Calculated properties

Heusler Ru2NbGa (Fm-3m) by r²SCAN => shear modulus 124 GPa, Young's modulus 319 GPa
TiGa3 (Pm-3m) by r²SCAN => shear modulus 26 GPa, Young's modulus 72 GPa
ScHf4Ir2Cu3Sn2Ge3 (C2) by r²SCAN => shear modulus 69 GPa, Young's modulus 176 GPa
LuCl2 (P6_3/mmc) by r2SCAN+D4 => shear modulus 15 GPa, Young's modulus 37 GPa